DFT results

| formula | space group | method | magnetization M [μ_B/atom] |
|---|---|---|---|
| Fe5HfS8 | R-3m | DFT (r2SCAN) | 0.15 |